unsupported (112) nanosheet comprising 8 cationic layers of t-HfO$_2$ (P42/nmc), indices based on a 3.6 × 3.6 × 5.2 Å unit cell, bare surfaces by one-shot HSE06 on r2SCAN+rVV10 orbitals and geometries (remark: not checked against measurements; it may have no barrier to the lower form; only metastable) => specific surface energy (mean of both faces) 1.69 J m-2, relative energy ΔE referenced to monoclinic P21/c bulk 635.8 meV per cation